Simulation summary

NiO (space group No. 194) / r2SCAN+U / highest magnetic moment on any atom: 1.65 μB / saturation magnetic polarisation J$_{s}$: 0.00 T / energy by which FM order is favored over the best competing order: -86.5 meV per magnetic atom [measured: NiO (Fm-3m): ordered moment 2 μB (for Ni, bulk)]
GdCdAlTiO$_{6}$ (space group No. 4) / r2SCAN+U / highest magnetic moment on any atom: 6.86 μB / saturation magnetic polarisation J$_{s}$: 0.00 T / energy by which FM order is favored over the best competing order: -1 meV per magnetic atom
LiFeAs (space group I-4m2) / DFT (r2SCAN) / highest magnetic moment on any atom: 3.13 μB / saturation magnetic polarisation J$_{s}$: 0.00 T / energy by which FM order is favored over the best competing order: -183 meV per magnetic atom
NbMn2Co4Al (space group P4/mmm) / DFT (r2SCAN) / highest magnetic moment on any atom: 3.39 μB / saturation magnetic polarisation J$_{s}$: 1.19 T / magnitude of the spin polarization at the Fermi level: 63 % / energy by which FM order is favored over the best competing order: 123.2 meV per magnetic atom
KNa$_{3}$U$_{4}$O$_{12}$ (space group No. 204) / r2SCAN+U / highest magnetic moment on any atom: 0.93 μB / saturation magnetic polarisation J$_{s}$: 0.00 T / energy by which FM order is favored over the best competing order: -12 meV per magnetic atom
EuPtBi (space group F-43m) / r2SCAN+rVV10 / highest magnetic moment on any atom: 6.61 μB / saturation magnetic polarisation J$_{s}$: 0.00 T / magnitude of the spin polarization at the Fermi level: 0.0 % / energy by which FM order is favored over the best competing order: -20 meV per magnetic atom
Ag$_{3}$FeCl$_{6}$ (space group No. 163) / r2SCAN+rVV10 / highest magnetic moment on any atom: 3.91 μB / saturation magnetic polarisation J$_{s}$: 0.00 T / energy by which FM order is favored over the best competing order: -20 meV per magnetic atom
Ti$_{5}$MnFe$_{4}$Pt$_{2}$ (space group No. 123) / DFT (PBE) / highest magnetic moment on any atom: 3.88 μB / saturation magnetic polarisation J$_{s}$: 0.00 T / magnitude of the spin polarization at the Fermi level: 0.0 % / energy by which FM order is favored over the best competing order: -134 meV per magnetic atom
CrIrP (space group No. 189) / DFT (PBE) / highest magnetic moment on any atom: 2.47 μB / saturation magnetic polarisation J$_{s}$: 0.00 T / magnitude of the spin polarization at the Fermi level: 0.0 % / energy by which FM order is favored over the best competing order: -184 meV per magnetic atom
CsW$_{4}$O$_{12}$ (space group No. 216) / DFT (PBEsol) (remark: the magnetic order is undecided) / highest magnetic moment on any atom: 0.08 μB / saturation magnetic polarisation J$_{s}$: 0.03 T / magnitude of the spin polarization at the Fermi level: 64 % / energy by which FM order is favored over the best competing order: 2 meV per magnetic atom
KLaTcO$_{4}$ (space group No. 63) / DFT (r2SCAN) / highest magnetic moment on any atom: 1.38 μB / saturation magnetic polarisation J$_{s}$: 0.00 T / energy by which FM order is favored over the best competing order: -324 meV per magnetic atom
Y$_{4}$Ir (space group No. 57) / DFT (r2SCAN) / highest magnetic moment on any atom: 0.26 μB / saturation magnetic polarisation J$_{s}$: 0.08 T / magnitude of the spin polarization at the Fermi level: 9 % / energy by which FM order is favored over the best competing order: 27 meV per magnetic atom